Calculations on Cl₆Cs₂LiSc (space group #225) with DFT-LDA (remark: doubtful) yield a hole mass (harmonic mean over directions) of 1.436 m_e.
With DFT (PBEsol), we obtain for calcium zirconate (space group #63) a hole mass (harmonic mean over directions) of 0.959 m_e.
Calculations on AgMgPS2O2 (space group C2) with r2SCAN meta-GGA yield a hole mass (harmonic mean over directions) of 1.248 m_e.
With r2SCAN meta-GGA, we obtain for Ag2CdSiS2Se2 (space group C2) (+1.6% uniaxial strain along [010], other dimensions held) a hole mass (harmonic mean over directions) of 1.053 m_e, an energy relative to the unstrained cell of 1.170 meV/atom and a uniaxial stress, positive in tension of 1.104 GPa.